* LiMg6GaO8 (P4/mmm): r2SCAN shear modulus of elasticity 124 GPa, Young's modulus E 297 GPa
* orthorhombic KHg(OCN)3 (No. 62): the study of doping limits (r2SCAN+rVV10, against HSE06's band edges) EC − EF at the n-type doping limit 2.01 eV
* tetragonal YZrMn4Ge4 (No. 123): r2SCAN maximum local magnetic moment 3.42 μB, saturation magnetisation μ_0M_s 0.00 T, abs((N_↑ − N_↓)/(N_↑ + N_↓)) at EF 0.00 %, energy of the lowest non-ferromagnetic order relative to the ferromagnetic state -33 meV per magnetic atom
* cubic Nb6RhAu (No. 200): PBEsol density 10.48 g/cm3, E_compound − E_competing phases -2 meV per atom, DOS(EF) 0.90 per eV per atom
* tetragonal Pd2Ag2Al (No. 139): PBEsol density 10.00 g/cm3, E_compound − E_competing phases 15 meV per atom, DOS(EF) 0.25 per eV per atom
* monoclinic LiSc16Co24Ir7 (No. 12): r2SCAN atomic volume 14.4 Å³ per atom
* orthorhombic Mn2Co3Al (010) surface (No. 65): RPBE O adsorption energy (RPBE) -0.91 eV, C adsorption energy (RPBE) 1.15 eV, RPBE adsorption energy difference E_ads(C) − E_ads(O) 2.067 eV
* ZrTa3N6 (P21/m), (30-1) surface: r2SCAN E_vac − EF 4.69 eV
* monoclinic SbTeSe4 (No. 3): r2SCAN+rVV10 surface energy of the most stable facet and termination 0.23 J/m²
* monoclinic Ca5Ti2N6 (No. 15), neutral V_N defect: r2SCAN net moment change per monovacancy (ΔM_vac) 1 μB
* monoclinic Lu15InO16Se8 (130) surface (No. 8): r2SCAN surface energy per unit area 0.88 J/m²
* half-Heusler TiPtGe: G₀W₀@r2SCAN (with r2SCAN's spin-orbit coupling added) lowest direct bandgap relative to the fundamental bandgap (one-shot GW with spin-orbit interaction) 0.94 eV
* tetragonal Sr3LaV3O10 (No. 123), neutral v_V defect: r2SCAN net moment change per monovacancy (ΔM_vac) -2.68 μB
* rhombohedral Ba7Ca2Mn3Nb2O20 (No. 166), element: O, face: (0 0 1): r2SCAN+U O vacancy formation energy E_vac at the surface 3.72 eV
* tetragonal Sc5Mo2 (No. 139): PBEsol weighted surface energy of the Wulff shape 1.441 J/m², area fraction of the dominant facet family in the Wulff shape 31 %, flatness of the equilibrium crystal shape 1.39, elongation of the equilibrium morphology 1, ECS sphericity 0.92, formation energy of a 5 nm nanoparticle 0.274 eV/atom
* trigonal Ba8Bi15PO48 (No. 149), gap: HSE06, wavelength: 589, thickness: 500: r2SCAN with spin-orbit coupling, by independent particles and with the shift to HSE06's gap, at long wavelengths zero-frequency IPA refractive index n(0) including spin–orbit interaction 2.00, long-wavelength birefringence in the independent-particle approximation with spin-orbit coupling 0.079
* orthorhombic Nb2N3 (100) surface (No. 62): RPBE O adsorption energy (RPBE) 0.887 eV
* CuInSnSe4 (I-4): r2SCAN+rVV10 density 5.52 g/cm3, E_compound − E_competing phases 14 meV per atom, atomisation energy per atom 3.49 eV/atom [lab value: CuInSnSe4 (tetragonal): density 5.58 g/cm³ (calculated from X-ray cell)]
* tetragonal CdIn2GeAs4 (No. 82): r2SCAN shear modulus of elasticity 29 GPa, Young's modulus E 75 GPa
* triclinic Gd3NCl6 (001) surface (No. 2): r2SCAN VBM depth below vacuum 7.28 eV
* C54-titanium disilicide, dilute Fe impurity: r2SCAN ΔH_sol(Fe) 0.36 eV, ΔH_sol(Fe) at saturation 1.21 eV, misfit volume of Fe -6.2 Å3, Fe–vacancy binding energy 0.44 eV
* monoclinic AgAuTeS3 (No. 14): r2SCAN atomic volume 25.7 Å³ per atom
* Sc2ZrN2 (Immm): r2SCAN magnetic moment per atom 0.00 μB/atom
* LaOS (Cmce): HSE06 enthalpy of formation -2.78 eV/atom
* tetragonal Ho2FeAl8 (No. 123): r2SCAN (remark: 4f levels left out) computed band-gap energy 0.00 eV
* monoclinic yttrium disulfide (No. 12): r2SCAN elongation of the equilibrium morphology 1.19, flatness of the equilibrium crystal shape 1.04, area fraction of the dominant facet family in the Wulff shape 58 %, weighted surface energy of the Wulff shape 0.545 J/m², formation energy of a 5 nm nanoparticle -1.897 eV/atom, ECS sphericity 0.84
* rhombohedral Cu9Se8 (No. 160): r2SCAN+rVV10 enthalpy of formation -0.16 eV/atom
* trigonal AlGeO3 (No. 162): r2SCAN energy of the self-trapped hole level above the valence band maximum 1.15 eV, self-trapping energy for holes 0.23 eV
* orthorhombic ordered CdSn0.5Si0.5N2 (No. 31): r2SCAN density 6.53 g/cm3, E_compound − E_competing phases 118 meV per atom, atomisation energy per atom 3.91 eV/atom
* trigonal Li2MnN2 (No. 164): r2SCAN bulk elastic modulus 118 GPa
* monoclinic ScSe3 (No. 11): optB86b-vdW barrier height for layer gliding 5.74 meV/Å^2
* hexagonal Zr4AlC3 (10-10) surface (No. 194): r2SCAN E_vac − EF 3.33 eV